formula & symmetry & system & functional & remark & result \\
\hline
SrPbFeBiO6 & F-43m & - & r2SCAN meta-GGA & not the ground state; doubtful: the run may have ended in a false, metastable or unconverged electronic or spin state & atomic volume 14 Å^3/atom \\
ScIrPdIn & #119 & - & DFT (PBEsol) & without LO-TO splitting & highest optical phonon frequency at Γ 256 cm^-1 \\
Zr3TaC2N2 & #166 & -1.5% biaxial strain in the (0001) plane & HSE06 hybrid DFT & - & mean density of states in a window of roughly ±0.2 eV centred on E_F 0.248 states/eV per atom; strain energy E_s 9.139 meV/atom; average in-plane stress (tensile positive) -8.388 GPa \\
SrAg2Se2 & #139 & - & r2SCAN meta-GGA & - & atomic volume 24 Å^3/atom \\
A15 V3Sb & #223 & - & r2SCAN meta-GGA & - & lowest optical phonon frequency at Γ (imaginary shown as negative) 108.7 cm^-1 \\
KCN & #59 & - & r2SCAN meta-GGA & - & atomic volume 23 Å^3/atom \\
Pb2TiSiO6 & #123 & - & r2SCAN meta-GGA & - & density 8.650 g/cm³; average nearest-neighbor distance ⟨d_NN⟩ 2.014 angstrom; unit cell dimension a 3.866 angstrom; c-axis length 7.530 angstrom; average of the 6 shortest interatomic distances from the Si site 1.867 angstrom \\
B19 MoIr & Pmma & -1% biaxial strain in the (001) plane & HSE06 hybrid DFT & - & lowest optical phonon frequency at Γ (imaginary shown as negative) 67.22 cm^-1 \\
Cs2Mg2Si2O7 & P-31m & - & DFT (PBEsol) & - & lowest optical phonon frequency at Γ (imaginary shown as negative) 52.19 cm^-1; mean clamped-ion dielectric constant 3.489; long-wavelength refractive index n_∞ averaged over polarisation directions 1.868; birefringence Δn (n_e − n_o) -0.010 \\
D1a WNi4 & - & -1% uniaxial strain along [100] & r2SCAN meta-GGA & - & lowest optical phonon frequency at Γ (imaginary shown as negative) 179.8 cm^-1 \\
Be3Hg5S6Se2 & #156 & - & DFT (PBEsol) & without LO-TO splitting & highest optical phonon frequency at Γ 623 cm^-1 \\
Ni2AlSi2 & #164 & - & r2SCAN meta-GGA & - & atomic volume 13 Å^3/atom \\
In2Sc3N5 & #12 & - & DFT (PBEsol) & - & low-frequency dielectric constant 45 \\
LaCu2Ga3 & #191 & - & DFT (PBEsol) & - & K_0 100 GPa \\
Al3P2As & #21 & at 4.5 GPa & r2SCAN meta-GGA & - & atomic volume 20 Å^3/atom \\
BaYPt2 & #123 & on the lattice of CaYPt2 & DFT (PBEsol) & - & in-plane ρλ product 11.75 10⁻¹⁶ Ω m²; ρ_0λ along c 23.05 10⁻¹⁶ Ω m² \\